First-principles data

With r2SCAN+rVV10, we obtain for the reaction O-H* + Hf(MeCp)2Me2 → O-Hf(MeCp)2Me* + CH4 (Hf(MeCp)2Me2 = dimethylbis(methylcyclopentadienyl)hafnium) on methylated amorphous SiO$_{2}$ as a model for SiOCH, with 2.8 Si–CH$_{3}$ nm⁻² and 1.4 OH nm⁻² (1.45 nm² surface unit cell) (remark: one patch of a glass that a learned potential made; the slab may have a lower form) a bond distance of the new Hf-O bond in the final state of 1.99 angstrom.